amorphous oxide of In and Ga in the atomic ratio 1:2, Ga atom (bonded to 5 O at 1.86 to 2.05 Å), quenched sample no. 6, free of defects by r²SCAN (remark: such values missed their lab check; a learned potential made the glass) => C_Q(⁷¹Ga) 22.1 MHz, asymmetry parameter η of the electric field gradient tensor 0.06
amorphous oxide with a metal composition of In:Ga:Zn = 1:3:6, Ga atom (neighbours O at 1.83, 1.85 and 1.92 Å; H at 1.58 Å; nearest metal Ga at 2.94 Å; 1.58 Å from the defect) at an O vacancy holding one H (charge -1; as H on metal; the missing O was bonded to 1 Ga and 3 Zn; nearest metals Ga at 1.8 Å, Zn at 2.0 Å, Zn at 2.0 Å, Zn at 2.6 Å and In at 3.3 Å) by HSE06 on r2SCAN geometries (remark: such values missed their lab check; a learned potential made the glass; it may ionize in a larger cell; metals trap two of the electrons, and in HSE06 such forms are almost never as stable as charge +1) => C_Q(⁷¹Ga) 11.0 MHz, asymmetry parameter η of the electric field gradient tensor 0.70
amorphous oxide with a metal composition of In:Ga:Zn = 1:1:2, Ga atom (bonded to 4 O; 3.29 Å from the defect) at an O vacancy holding one H (charge -1; as H on metal; the missing O was bonded to 1 Ga and 2 Zn; nearest metals Zn at 1.6 Å, Ga at 1.7 Å, Zn at 2.1 Å, Zn at 3.2 Å and Ga at 3.3 Å) by r²SCAN (remark: such values missed their lab check; a learned potential made the glass; it may ionize in a larger cell; metals trap two of the electrons, and in HSE06 such forms are almost never as stable as charge +1) => C_Q(⁷¹Ga) -17.9 MHz, asymmetry parameter η of the electric field gradient tensor 0.80
amorphous oxide with a metal composition of In:Ga:Zn = 4:1:1, Ga atom (bonded to 4 O; to 5 O without the defect; 3.94 Å from the defect) at an O vacancy (charge +2; the missing O was bonded to 3 In and 1 Ga; nearest metals Ga at 2.3 Å, In at 2.6 Å, In at 2.6 Å, In at 2.6 Å and Zn at 2.7 Å) by LAK on r2SCAN geometries (remark: such values missed their lab check; a learned potential made the glass) => C_Q(⁷¹Ga) 24.9 MHz
amorphous oxide with a metal composition of In:Ga:Zn = 3:2:1, Ga atom (bonded to 4 O; to 5 O without the defect; 3.62 Å from the defect) at interstitial H (charge -1; as H on metal; nearest metals Ga at 1.7 Å, Zn at 1.7 Å, Ga at 2.4 Å, In at 2.9 Å and In at 2.9 Å) by HSE06 on r2SCAN geometries (remark: such values missed their lab check; a learned potential made the glass; usually not the lowest form at this charge) => C_Q(⁷¹Ga) 12.8 MHz
amorphous Ga2O3, Ga atom (bonded to 6 O at 1.91 to 2.20 Å), quenched sample no. 5, free of defects by r²SCAN (remark: such values missed their lab check; a learned potential made the glass) => C_Q(⁷¹Ga) -16.8 MHz, asymmetry parameter η of the electric field gradient tensor 0.76
amorphous oxide of In and Ga in the atomic ratio 1:5, Ga atom (bonded to 5 O; to 4 O without the defect; 3.62 Å from the defect) at an O vacancy holding one H (charge +1; as H on metal; the missing O was bonded to 3 Ga; nearest metals Ga at 1.5 Å, Ga at 1.9 Å, Ga at 3.4 Å, Ga at 3.6 Å and Ga at 3.6 Å) by HSE06 on r2SCAN geometries (remark: such values missed their lab check; a learned potential made the glass; includes a lasting rearrangement of the glass) => C_Q(⁷¹Ga) 11.0 MHz
amorphous Ga-Zn oxide (Ga:Zn = 2:1), Ga atom (bonded to 5 O at 1.87 to 1.98 Å), defect-free, quenched sample 7 by HSE06 on r2SCAN geometries (remark: such values missed their lab check; a learned potential made the glass) => C_Q(⁷¹Ga) -7.4 MHz
amorphous oxide of Ga and Zn in the atomic ratio 1:2, Ga atom (bonded to 5 O; 3.68 Å from the defect) at interstitial H (charge +1; as a hydroxyl; nearest metals Zn at 2.3 Å, Zn at 2.5 Å, Ga at 2.6 Å, Zn at 2.8 Å and Ga at 2.9 Å) by r²SCAN (remark: such values missed their lab check; a learned potential made the glass; includes a lasting rearrangement of the glass) => C_Q(⁷¹Ga) -25.6 MHz, asymmetry parameter η of the electric field gradient tensor 0.80
amorphous In-Ga-Zn oxide (In:Ga:Zn = 1:4:1), Ga atom (bonded to 4 O and 1 H; to 5 O without the defect; 1.78 Å from the defect) at an O vacancy holding two H (charge +2; as one H on metal and a hydroxyl; the missing O was bonded to 1 In, 1 Ga and 1 Zn; nearest metals Ga at 2.1 Å, Zn at 2.2 Å, In at 2.7 Å, Ga at 2.8 Å and Zn at 3.1 Å) by HSE06 on r2SCAN geometries (remark: such values missed their lab check; a learned potential made the glass) => C_Q(⁷¹Ga) 9.9 MHz
amorphous In-Ga-Zn oxide (In:Ga:Zn = 3:1:1), Ga atom (bonded to 4 O; 3.80 Å from the defect) at an O vacancy holding two H (charge 0; as two H on metals; the missing O was bonded to 4 In; nearest metals In at 2.1 Å, In at 2.2 Å, In at 2.4 Å, In at 2.6 Å and In at 3.8 Å) by LAK on r2SCAN geometries (remark: such values missed their lab check; a learned potential made the glass; the structure isn't a minimum in HSE06) => C_Q(⁷¹Ga) 24.3 MHz
amorphous oxide with a metal composition of In:Ga:Zn = 1:3:2, Ga atom (bonded to 4 O; 2.88 Å from the defect) at interstitial H (charge +1; as a hydroxyl; nearest metals Ga at 2.4 Å, In at 2.5 Å, In at 2.5 Å, Zn at 2.7 Å and Ga at 2.9 Å) by LAK on r2SCAN geometries (remark: such values missed their lab check; a learned potential made the glass) => C_Q(⁷¹Ga) -9.5 MHz
amorphous oxide with a metal composition of In:Ga:Zn = 2:3:1, Ga atom (bonded to 4 O; 3.99 Å from the defect) at interstitial H (charge +1; as a hydroxyl; nearest metals Ga at 2.6 Å, In at 2.7 Å, In at 2.7 Å, Zn at 3.2 Å and Ga at 3.2 Å) by HSE06 on r2SCAN geometries (remark: such values missed their lab check; a learned potential made the glass; includes a lasting rearrangement of the glass) => C_Q(⁷¹Ga) -12.2 MHz
amorphous oxide with a metal composition of In:Ga:Zn = 1:2:1, Ga atom (bonded to 4 O at 1.81 to 1.94 Å), quenched sample no. 6, free of defects by HSE06 on r2SCAN geometries (remark: such values missed their lab check; a learned potential made the glass) => C_Q(⁷¹Ga) 18.9 MHz
amorphous oxide of In and Ga in the atomic ratio 1:1, Ga atom (bonded to 5 O at 1.85 to 2.20 Å), quenched sample no. 6, free of defects by r²SCAN (remark: such values missed their lab check; a learned potential made the glass) => C_Q(⁷¹Ga) 22.0 MHz, asymmetry parameter η of the electric field gradient tensor 0.34
amorphous oxide of Ga and Zn in the atomic ratio 1:1, Ga atom (bonded to 4 O at 1.86 to 1.90 Å), quenched sample no. 8, free of defects by r²SCAN (remark: such values missed their lab check; a learned potential made the glass) => C_Q(⁷¹Ga) 13.6 MHz, asymmetry parameter η of the electric field gradient tensor 0.89
amorphous oxide of Ga and Zn in the atomic ratio 1:5, Ga atom (bonded to 5 O; 3.97 Å from the defect) at interstitial H (charge +1; as a hydroxyl; nearest metals Zn at 2.4 Å, Ga at 2.5 Å, Zn at 2.6 Å, Zn at 2.6 Å and Zn at 2.8 Å) by LAK on r2SCAN geometries (remark: such values missed their lab check; a learned potential made the glass; includes a lasting rearrangement of the glass; the sign means little, as η is near 1) => C_Q(⁷¹Ga) -7.8 MHz